Simulation summary

monoclinic ZrO2 (P21/c), Cl on O's site next to La on Zr's site, charge -1, spin 1/2, on the O site with 3 Zr at a mean 2.09 Å, about C1 symmetry, nucleus: Zr with 6 O at 2.05 to 2.30 Å and 1 Cl at 2.49 Å, with the most spin
functional: PBEsol on HSE06 geometries
remark: hardly checked against measurements for such a metal; much of the isotropic part may be the PAW potential's error; the isotropic part is numerically unsure by about 3 MHz; the orbital term is left out, and may be large; the isotropic part lacks core polarization
isotropic ⁹¹Zr HFCC: 35.8 MHz

HfZrO4 (Pc), Al on Hf's site next to Ga on Hf's site, polar orthorhombic phase, Hf and Zr in alternate (001) planes, charge -1, spin 1/2, about C1 symmetry, nucleus: Zr with 7 O at 2.02 to 2.31 Å, 2.22 Å from the atom with the most spin
functional: DD-PBE0 on HSE06 geometries
remark: this charge is never the stable one; the isotropic part is numerically unsure by about 3 MHz; the isotropic part lacks core polarization
isotropic ⁹¹Zr HFCC: 6.27 MHz